Computed values

FeNiSb6 in Pn-3, (100) surface, no spin / r²SCAN / work function 4.59 eV
Hg3ZnS4 in I-42m / HSE06 / theoretical energy gap 1.01 eV